Computed values

Compound, Space group, Theory, Result
In4Se3S, Cm, MACE-MPA-0+D3(BJ) (machine-learned potential), Hill-averaged shear modulus GH 16.84 GPa; Hill-averaged Young's modulus 42.41 GPa
Al3 As4 In2 P1, Imm2, PET-OMAD-S+D3(BJ) (machine-learned potential), Hill-averaged shear modulus GH 30.63 GPa; Hill-averaged Young's modulus 80.07 GPa
Co1 Mg4 Ni1, C222, MACE-MPA-0 (machine-learned potential), Hill-averaged shear modulus GH 23.88 GPa; Hill-averaged Young's modulus 63.31 GPa; maximum phonon frequency at Γ (simulation cell) 271.9 cm-1; alloy formation enthalpy from the P6222 parent compounds Mg₂Ni and Mg₂Co 13.41 meV per atom
Mo1 Se1 Te1, P6̄m2, DFT (LDA), Hill-averaged shear modulus GH 35.74 GPa; Hill-averaged Young's modulus 86.29 GPa; elastic constant C11 164.6 GPa; elastic constant C12 40.58 GPa